Crystal; System; Method; Remark; Spin-up minus spin-down electron count in the atom's Voronoi cell [electrons]
silicon; substitutional arsenic dopant neighboring carbon at an interstitial site, charge 0, spin 1/2, about Cs symmetry, nucleus: Si with 4 Si at 2.35 to 2.36 Å, 5.38 Å from the atom with the most spin, mean of 2 alike; r²SCAN on HSE06 geometries; sensitive to the k-mesh; 0.011